First-principles data

## IrSn (P3̄m1, trigonal), vanadium dopant on a Sn site, 1 in 18
HSE results
density of states within about 0.4 eV of the Fermi energy: 0.298 states/eV per atom

## NiS₆F₂ (C2/m, monoclinic), sheet, 1 layer
rVV10 results
remark: not the ground state
magnetic moment: 0.22 μB/atom

## CsCaSbCl6 (P312), neutral O interstitial, 27-atom cell, from the pure elements
GGA-PBEsol results
formation enthalpy: 0.42 eV

## ZrSi₂ (zirconium disilicide) (C2/c, monoclinic), Na dopant on a Zr site (NaZr), 1 in 10
HSE results
substitution energy: 3.85 eV

## HNiOCl (P6₃mc, hexagonal), (112̄0) facet, 5.0 Å film
GGA-PBEsol results
E_vac − E_CBM: 5.83 eV

## Sr2BiI (R-3m)
PET-MAD-S 1.6 (machine-learned potential) results
ΔE_f: -1.53 eV/atom

## Nb4Ru (C2/m)
MACE-MPA-0 (machine-learned potential) results
remark: without LO-TO splitting
highest Γ-point phonon frequency: 237 cm^-1

## IrNi2CuAl4 (Pmm2), neutral Ir vacancy (next to 8 Al, 3 Cu and 3 Ir), 32-atom cell
BEEF-vdW results
density of states within about 0.4 eV of the Fermi energy: 0.335 states/eV per atom

## Co5Sn7 (I4mm)
GGA-PBEsol results
density of states within about 0.4 eV of the Fermi energy: 0.627 states/eV per atom

## Al₅NP₃As (Imm2, orthorhombic), (010) facet, 3.8 Å film
r²SCAN results
E_vac − E_CBM: 3.81 eV

## AuInSSe (Cm, monoclinic)
GAM results
remark: doubtful: this method may have relaxed the cell to another structure than the given one
V/N: 29.9 Å3/atom

## TiMo₃S₇Se (Pm, monoclinic), Te dopant on a S site (TeS) (site 6 of 7), 1 in 28
DFT-LDA results
remark: doubtful: it includes the strain energy of another functional's geometry
substitution energy: 1.52 eV